DFT results

non-crystalline SiO$_{2}$ with 4.1 surface OH groups per square nanometer, reaction O-[C3H9Si]* + ZnEt2 → O-ZnEt* + [C3H9Si]Et (ZnEt2 = diethylzinc) at a full inhibitor layer of (dimethylamino)trimethylsilane (bound by SiMe3(NMe2) + H* → SiC3H9* + C2H7N; 2.8 per nm²), 1.45 nm² of surface per supercell
functional: optB88-vdW//r²SCAN+rVV10
remark: not checked against measurements; one patch of a glass that a learned potential made; the slab has a lower form
apparent activation energy relative to the separated reactants: 1.51 eV
ΔE‡ (from the adsorbed state): 2.21 eV
reaction energy with the products still adsorbed, referenced to the separated reactants: -0.47 eV
reaction energy between isolated reactants and isolated products: 0.24 eV